* NiAs-type titanium monoselenide, Ca-for-Ti substitution, on 1 of 18 sublattice sites: r²SCAN a-axis length 3.489 Å, unit-cell parameter c 6.727 Å, average distance from the dopant site to its 6 nearest neighbors 2.744 Å, change in cell volume per atom 3.333 %
* Al2C4W3Zr3 in P-3m1, No. 164, Hf-for-Zr substitution (6-fold site), on 1 of 12 sublattice sites: HSE06 D(E) averaged from about 0.4 eV below to about 0.4 eV above EF 0.295 states/eV per atom